molybdic oxide-II (#11), free-standing 2D crystal, 1-layer by HSE06@PBE -> EA 6.34 eV [measured: MoO3 (Pnma): electron affinity 6.4 eV]
elpasolite (dipotassium sodium aluminum hexafluoride), (110) face, t_film = 11.5 Å by r2SCAN -> IP 7.87 eV
(010) CoNiRu surface (#44), t_film = 3.5 Å by PBEsol -> average DOS within approximately ±0.2 eV of the Fermi level 2.418 states/eV per atom
Mg2Zn2Te3Se (R3m) by MACE-MPA-0 (machine-learned potential) (remark: doubtful: the cell and its end members may not have kept one structure) -> MgZnSe2–MgZnTe2 mixing energy (R3m endmembers as reference) 42.85 meV atom⁻¹
AlBN2 (#115) by revPBE -> average volume per atom 8.2 A^3/atom
GaAl2 (#71) by PBE -> unit-cell edge length a 2.927 Å, lattice parameter b 4.117 Å, c-axis lattice parameter 8.570 Å, density 3.978 g/cm³, average nearest-neighbor distance 2.843 Å, minimum nearest-neighbour distance 2.843 Å
TiMoNi4 (#216), neutral Ti vacancy defect, pure-element reservoirs, 24-atom supercell by SevenNet-l3i5 (machine-learned potential) -> defect formation enthalpy ΔHf 3.39 eV
ordered In0.25Al0.75As (#38), neutral As vacancy defect (next to 4 Al), periodic cell with 32 atoms by PBE (remark: doubtful: the moment doesn't fit the electron count, so bands are partly filled on this k-mesh) -> cell spin magnetic moment 0.797 μB, maximum spin magnetic moment on a single atom 0.060 μB
(110) zinc-blende cuprous chloride surface (#216), t_film = 9.4 Å by r2SCAN -> surface formation energy 0.08 J m⁻²
Ge11Si (#156) by PBE0 -> calculated widest DOS gap near the Fermi level EF 1.538 eV, calculated energy gap between occupied and unoccupied states 1.538 eV
HfZr2N3 (#139), neutral Zr vacancy defect, periodic cell with 30 atoms by PBEsol -> average DOS within approximately ±0.4 eV of the Fermi level 0.247 states/eV per atom
CoNiBr4 (#12), free-standing 2D crystal, 2 monolayers by HSE06 -> total magnetic moment per atom 0.83 μB/atom